DFT results

| formula | theory | Ir-F bond length to the leaving ligand in the reactant [Å] | total Mayer-Wiberg bond order to the leaving ligand | k_rel (relaxed force constant) of the bond undergoing dissociation [N/m] | QTAIM charge of the leaving ligand in the reactant [e] | electronic bond dissociation energy without fragment relaxation [kJ/mol] |
|---|---|---|---|---|---|---|
| gas-phase reaction IrF2 → IrF + F | PBE0-D3(BJ) | 1.836 | 0.74 | 498 | -0.60 | 504 |